crystal	symmetry	functional	result
TaNb<sub>6</sub>Zn intermetallic	Amm2, no. 38	DFT (r2SCAN)	average Bader volume of Ta 18.8 Å³; average Bader volume of Nb 17.5 Å³; average Bader volume of Zn 17.1 Å³
Tl<sub>2</sub>Ba<sub>2</sub>CaCu<sub>2</sub>O<sub>8</sub>	I4/mmm, no. 139	r2SCAN+U	average Bader volume of Tl 20.2 Å³; average Bader volume of Ba 24.3 Å³; average Bader volume of Ca 11.2 Å³; average Bader volume of Cu 10.6 Å³; average Bader volume of O 13.7 Å³